Simulation summary

RPBE//r²SCAN+rVV10 predicts that the reaction Ru(tmm)(CO)3 → C7H5O3Ru* + H* (by C-H scission, with the H going to the surface's N; Ru(tmm)(CO)3 = tricarbonyl(trimethylenemethane)ruthenium) on TiN (100), bare (surface cell area 1.16 nm²) (remark: r2SCAN+rVV10 missed its lab check on barriers) has an activation barrier (from the adsorbed state) of 1.25 eV and a transition-state energy (relative to the separated reactants) of 1.87 eV.
ωB97M-V//r²SCAN+rVV10 gives the reaction HfCp(NMe2)3 → Hf(C5H5)(NMe2)2* + NMe2* (opening one of the surface's Si-O bonds; HfCp(NMe2)3 = (cyclopentadienyl)tris(dimethylamido)hafnium) on dehydrated surface of amorphous SiO2 bearing strained, exposed Si centers and 1.4 free OH groups per square nanometer (surface cell area 1.45 nm²) (remark: r2SCAN+rVV10 missed its lab check on barriers; a lower path may exist; an unconfirmed saddle; one patch of a glass that a learned potential made; the adsorbed molecule has a nearly broken bond; the slab has a lower form) an activation barrier (from the adsorbed state) of 1.32 eV.
r²SCAN on r²SCAN+rVV10 geometries gives the reaction Si-O + H2O → Si-OH + H-O of one molecule with one Si-O bond in phosphosilicate glass (PSG) with P:Si = 1:8 (Si32P4O74 model) (site selected as typical, Si–O distance 1.62 Å, first shell of 4 O for the attacked Si and 2 Si for the leaving O, Si–O–Si = 137°) (remark: barely checked against measurements; the glass is a bond-switching model; probably about 0.2 eV too low, to judge by coupled cluster on molecules) an activation barrier (from the molecule's lowest state beside the bond) of 1.87 eV.
RPBE//r²SCAN+rVV10 gives the reaction PH3(g) → PH2* + H* (dissociative adsorption) at the two atoms of one dimer (bare Si and bare Si) on clean Si(001)-2×1, with one Sb atom just under the site (2.36 nm² cell) (remark: r2SCAN+rVV10 missed its lab check on barriers) an activation barrier (from the adsorbed state) of 0.73 eV, a transition-state energy (relative to the separated reactants) of 0.04 eV and a reverse barrier of 1.59 eV.
optB88-vdW//r²SCAN+rVV10 predicts that the reaction HfCp(OMe)3 → C8H13HfO3* + H* (by C-H scission; HfCp(OMe)3 = (cyclopentadienyl)trimethoxohafnium) on bare Ru(0001) (1.01 nm² cell) (remark: r2SCAN+rVV10 missed its lab check on barriers; crowded by its periodic images) has an activation barrier (from the adsorbed state) of 0.65 eV and a transition-state energy (relative to the separated reactants) of -1.82 eV.
r²SCAN+rVV10 predicts that the reaction Si-O + H2O → Si-OH + H-O of one molecule with one Si-O bond in non-crystalline Y2Si2O7 (for a representative 1.66 Å bond between the Si under attack (bound to 4 O) and the leaving-group O (bound to 1 Si and 2 Y, at 99° and 126° to the bond)) (remark: barely checked against measurements; a learned potential made the glass; other bonds change too; probably about 0.2 eV too low, to judge by coupled cluster on molecules; the search is unsure in glasses with a metal; includes the molecule's move from another atom, where it may react more easily; a higher saddle may lie on the way) has an activation barrier (from the molecule's lowest state beside the bond) of 0.65 eV.
HSE06-D3(BJ)//r²SCAN+rVV10 predicts that the reaction GeH4(g) → GeH3* + H* (dissociative adsorption) at the two atoms of one dimer (bare Si and bare Si) on clean Si(001)-2×1, with one P atom in the nearest like top site that isn't bonded to the site (2.36 nm² cell) (remark: r2SCAN+rVV10 missed its lab check on barriers) has an activation barrier (from the adsorbed state) of 0.31 eV, a transition-state energy (relative to the separated reactants) of -0.18 eV and a reverse barrier of 2.35 eV.
RPBE//r²SCAN+rVV10 gives the reaction BH3(g) + H* → BH2* + H2(g) (exchange with a surface group; the two bonds swap partners) at a surface Si atom on Si(001)-(2×1):H at an in-plane strain of +1.5% (2.44 nm² supercell) (remark: not checked against measurements; a higher saddle may lie on the way; no saddle was found) an activation barrier (from the adsorbed state) of 0.60 eV and an overall barrier (largest rise from any state to a later one, desorption included) of 0.64 eV.
RPBE//r²SCAN+rVV10 predicts that the reaction HfCp(OMe)3 → Hf(C5H5)(OMe)2* + OMe* (HfCp(OMe)3 = (cyclopentadienyl)trimethoxohafnium) on clean W(110) (surface cell area 1.13 nm²) (remark: r2SCAN+rVV10 missed its lab check on barriers) has an activation barrier (from the adsorbed state) of 0.39 eV and a transition-state energy (relative to the separated reactants) of -0.41 eV.
optB88-vdW//r²SCAN+rVV10 predicts that the reaction HCOOH → O2CH* + H* (by O-H scission) on amorphous Al2O3 with 7.2 OH per nm² (1.11 nm² cell) (remark: r2SCAN+rVV10 missed its lab check on barriers; includes a surface proton's move; one patch of a glass that a learned potential made; the slab has a lower form) has an activation barrier (from the adsorbed state) of 0.21 eV.
RPBE//r²SCAN+rVV10 gives the reaction Br* + H* → HBr(g) (recombinative desorption) at the two atoms of one dimer (Ge-Br and Ge-H) on otherwise clean Ge(001)-2×1 (2.56 nm² cell) (remark: r2SCAN+rVV10 missed its lab check on barriers; no saddle was found) an activation barrier of 1.44 eV.
rev-vdW-DF2//r²SCAN+rVV10 predicts that the reaction PH2C(CH3)3(g) → PHC(CH3)3* + H* (dissociative adsorption) at the two atoms of one dimer (bare As and bare As) on pristine GaAs(001) c(4×4)β (middle dimer in its block, cell area 1.28 nm²) (remark: r2SCAN+rVV10 missed its lab check on barriers) has an activation barrier (from the adsorbed state) of 1.85 eV, a transition-state energy (relative to the separated reactants) of 1.39 eV and an overall barrier (largest rise from any state to a later one) of 1.85 eV.
r²SCAN+rVV10 gives the reaction O-H* + BCl3 → O-BCl2* + HCl (first ligand exchange) on a-InGaZnO4 surface with an areal OH density of 6.9 × 10¹⁴ cm⁻² (cell area 1.16 nm²) (remark: this method missed its lab check on barriers; a higher saddle may lie on the way; one patch of a glass that a learned potential made; other bonds change too; the products lie above the transition state; the saddle covers only part of the step) an activation barrier (from the adsorbed state) of 0.91 eV, a transition-state energy (relative to the separated reactants) of -1.51 eV and an overall barrier (largest rise from any state to a later one, desorption included) of 1.39 eV.
HSE06-D3(BJ)//r²SCAN+rVV10 gives the etch step NF3(g) → 2 F (each on 1 W) + NF (on 1 O) (NF3 breaking its N-F bond) on unmodified (001) face of monoclinic-phase WO3 (1.08 nm² supercell) (remark: not checked against measurements) an activation barrier (from the adsorbed state) of 1.45 eV, a transition-state energy (relative to the separated reactants) of 1.10 eV, a reverse barrier of 2.54 eV and an overall barrier (largest rise from any state to a later one) of 1.45 eV.
r²SCAN+rVV10 gives the reaction O-H* + Ru(EtCp)2 → O-Ru(EtCp)* + EtCpH (Ru(EtCp)2 = bis(ethylcyclopentadienyl)ruthenium) at a full inhibitor layer of acetylacetone (enol) (bound by Hacac + OH* → C5H7O2* + H2O; 3.3 per nm²) on amorphous HfO2 film surface with an areal OH density of 6.7/nm² (surface cell area 1.19 nm²) (remark: not checked against measurements; a higher saddle may lie on the way; a surface atom is drawn up, over an unknown barrier; an unconfirmed saddle; crowded by its periodic images; one patch of a glass that a learned potential made) an activation barrier (from the adsorbed state) of 4.51 eV.
r²SCAN+rVV10 gives the reaction HfCl4 → HfCl3* + Cl* (dissociative adsorption) on clean Co(0001) (0.84 nm² supercell) (remark: this method missed its lab check on barriers) an activation barrier (from the adsorbed state) of 0.13 eV, a transition-state energy (relative to the separated reactants) of -2.07 eV, a reverse barrier of 0.17 eV and an overall barrier (largest rise from any state to a later one) of 0.13 eV.
HSE06-D3(BJ)//r²SCAN+rVV10 gives the reaction BH2* + H* → BH* + H2(g) (elimination from an adsorbed fragment; the group's H leaves with the other site's H) at neighbouring atoms of two dimers in one row (Ge-BH2 and Ge-H) on otherwise H-covered Si(001)-2×1 (2.36 nm² cell) (remark: not checked against measurements; a lower path may exist; other bonds change too; the surface rearranged as it relaxed) an activation barrier of 3.00 eV.
rev-vdW-DF2//r²SCAN+rVV10 gives the ligand transfer F* + GeCl4 → Cl* + GeFCl3, which hands Cl to a top Zn atom (originally bonded to 4 F and 1 O) on fluorine-passivated wurtzite ZnO(10-10) with 11.9 fluorine atoms per nm² (1.34 nm² supercell) (remark: r2SCAN+rVV10 missed its lab check on barriers; the surface is metastable, as it has a lower form) an activation barrier (from the adsorbed state) of 0.50 eV, a transition-state energy (relative to the separated reactants) of 0.10 eV, a reverse barrier (from the adsorbed products) of 0.86 eV and an overall barrier (largest rise from any state to a later one, desorption included) of 0.50 eV.
rev-vdW-DF2//r²SCAN+rVV10 predicts that the reaction AsH3(g) → AsH2* + H* (dissociative adsorption; AsH2 goes to the Ga atom and H to the P atom) at two bonded surface atoms (bare Ga and bare P) on clean GaP(110) (1.25 nm² cell) (remark: r2SCAN+rVV10 missed its lab check on barriers) has an activation barrier (from the adsorbed state) of 1.04 eV, a transition-state energy (relative to the separated reactants) of 0.44 eV and a reverse barrier of 1.35 eV.
r²SCAN on r²SCAN+rVV10 geometries predicts that the reaction Si-O + NH3 → Si-NH2 + H-O of one molecule with one Si-O bond in amorphous SiO_x (x = 1.75) in a supercell of composition Si40O70 (mean value for 3 representative bonds) (remark: barely checked against measurements; the glass is a bond-switching model; probably about 0.2 eV too low, to judge by coupled cluster on molecules; at some sites the attacked bond doesn't fully break; at some sites it includes the molecule's move from another atom, where it may react more easily) has an activation barrier (from the molecule's lowest state beside the bond) of 2.28 eV.
HSE06-D3(BJ)//r²SCAN+rVV10 with a ωB97M-V cluster correction predicts that the etch step (*C)3Si(OH) + H2O(g) → (*C)2Si(OH)2 + *CH (H2O breaking the Si-C back bond) on OH-terminated 4H-SiC(0001) (one OH per surface Si atom) (cell area 0.98 nm²) (remark: r2SCAN+rVV10 missed its lab check on barriers; a higher saddle may lie on the way; on the hexagonally stacked one of this polytype's two terraces; the saddle covers only a later part of the step) has an activation barrier (from the adsorbed state) of 3.53 eV and a transition-state energy (relative to the separated reactants) of 3.13 eV.
ωB97M-V//r²SCAN+rVV10 predicts that the reaction C3H8(g) → CH(CH3)2* + H* (dissociative adsorption; CH(CH3)2 goes to the Ga atom and H to the N atom) at two bonded surface atoms (bare Ga and bare N) on GaN(10-10) clean surface (1.32 nm² supercell) (remark: r2SCAN+rVV10 missed its lab check on barriers) has an activation barrier (from the adsorbed state) of 1.35 eV, a transition-state energy (relative to the separated reactants) of 0.75 eV, a reverse barrier of 2.63 eV and an overall barrier (largest rise from any state to a later one) of 1.35 eV.
r²SCAN+rVV10 predicts that the reaction Si-N + H2S → Si-SH + H-N of one molecule with one Si-N bond in non-crystalline Si3N4 (one scissile bond of 1.82 Å selected for a low-lying transition state, with 4 N around the target Si and 3 Si around the leaving N, whose other bonds are at 90° and 134° to it) (remark: barely checked against measurements; a learned potential made the glass; other bonds change too; probably about 0.2 eV too low, to judge by coupled cluster on molecules; the highest of 2 saddles; the molecule is no longer intact at the start) has an activation barrier (from the molecule's lowest state beside the bond) of 0.42 eV.
r²SCAN+rVV10 gives the etch step *AlF + *F → AlF2(g) (the Al is an adatom, and takes F from the terrace) on Al(111) with its terrace covered by 0.9 F per nm² (1.10 nm² supercell) (remark: not checked against measurements; the saddle may be that of another motion) an activation barrier (from the start of the path) of 0.04 eV and a reverse barrier (from the adsorbed products) of 0.63 eV.
optB88-vdW//r²SCAN+rVV10 predicts that the reaction RuO3(OH)* + H2 → RuHO3* + H2O on hydroxylated monoclinic ZrO2(-111), with 4.5 bridging OH per nm², carrying the product of O-H* + RuO4 → O-RuO3(OH)* (surface cell area 1.33 nm²) (remark: not checked against measurements) has an activation barrier (from the adsorbed state) of 1.09 eV, a transition-state energy (relative to the separated reactants) of 0.99 eV, a reaction energy (from the separated reactants to the adsorbed products) of 0.17 eV, a reaction energy (from the separated reactants to the separated products) of 1.01 eV, a reaction energy (from the separated reactants to the separated products, with the surface annealed) of 0.45 eV and a desorption energy of the gaseous product of 0.84 eV.
ωB97M-V//r²SCAN+rVV10 predicts that the ligand transfer Cl* + Hacac → acac* + HCl, which hands acac to a top Cu atom (originally bonded to 3 Cl) on CuCl(110) (1.60 nm² cell) (remark: r2SCAN+rVV10 missed its lab check on barriers; a lower path may exist; the whole slab distorted, so it may not be the real surface) has an activation barrier (from the adsorbed state) of 2.04 eV, a transition-state energy (relative to the separated reactants) of 1.11 eV and a reverse barrier (from the adsorbed products) of -0.07 eV.
r²SCAN+rVV10 gives the reaction SiMe3(NHSiMe3) → hmds* + H* (by N-H scission; SiMe3(NHSiMe3) = hexamethyldisilazane) on clean Mo(110) (surface cell area 1.12 nm²) (remark: this method missed its lab check on barriers) an activation barrier (from the adsorbed state) of 0.73 eV and a transition-state energy (relative to the separated reactants) of -0.35 eV.
HSE06-D3(BJ)//r²SCAN+rVV10 gives the etch step *NH + HBr(g) → Br (on 1 Al) + *NH-H (HBr splitting its H-Br bond; once the site has reacted with 1 HBr) on unpassivated AlN(10-10) surface (cell area 0.93 nm²) (remark: not checked against measurements) an activation barrier (from the adsorbed state) of 0.38 eV, a transition-state energy (relative to the separated reactants) of -0.41 eV and a reverse barrier of 2.03 eV.
RPBE//r²SCAN+rVV10 gives the etch step *NbF2 + *F → NbF3(g) (the Nb is an adatom, and takes F from the terrace) on Nb(110) with its terrace covered by 7.3 F per nm² (1.23 nm² supercell) (remark: not checked against measurements) an activation barrier of 0.63 eV and a reverse barrier (from the adsorbed products) of 0.02 eV.
r²SCAN+rVV10 gives the reaction Si2H6(g) → Si2H5* + H* (dissociative adsorption) at the two atoms of one dimer (bare Si and bare Si) on clean Si0.75Ge0.25(001)-(2×1) at the in-plane lattice constant of Si (−1.0% strain) (2.36 nm² supercell) (remark: this method missed its lab check on barriers; one random arrangement of the alloy) an activation barrier (from the adsorbed state) of 0.18 eV, a transition-state energy (relative to the separated reactants) of -0.42 eV, a reverse barrier of 2.05 eV and an overall barrier (largest rise from any state to a later one) of 0.18 eV.
rev-vdW-DF2//r²SCAN+rVV10 gives the reaction Mo(MeCp)(CO)2(NO) → C8H6MoNO3* + H* (by C-H scission; Mo(MeCp)(CO)2(NO) = dicarbonyl(methylcyclopentadienyl)(nitrosyl)molybdenum) on Cu2O(100) with 5.6 bridging OH per nm² (a model of copper's native oxide) (1.43 nm² cell) (remark: r2SCAN+rVV10 missed its lab check on barriers; a lower path may exist) an activation barrier (from the adsorbed state) of 1.70 eV and a transition-state energy (relative to the separated reactants) of 0.98 eV.
HSE06-D3(BJ)//r²SCAN+rVV10 predicts that the ligand transfer F* + Hhfac → hfac* + HF, which hands hfac to the added Hf atom (originally bonded to 6 F) on (100) HfF4 with one additional HfF4 unit (1.52 nm² supercell) (remark: r2SCAN+rVV10 missed its lab check on barriers; a lower path may exist) has an activation barrier (from the adsorbed state) of 0.80 eV, a transition-state energy (relative to the separated reactants) of -0.31 eV and a reverse barrier (from the adsorbed products) of 0.19 eV.